{"compound": "Mo2C", "space_group": "Pbcn", "system": "oxygen in an interstitial position, a further low-energy site, O surrounded by 4 Mo and 3 C, offset 1.54 Å from the closest undisplaced Mo position", "method": "r2SCAN+rVV10 on rescaled r2SCAN geometries", "remark": "not checked against measurements; the lowest interstitial has a host atom off its site, which may take a high barrier to reach", "energy relative to r2SCAN's most stable site (O next to 4 Mo, host C displaced off the lattice sites), without zero-point energy [eV]": 0.10}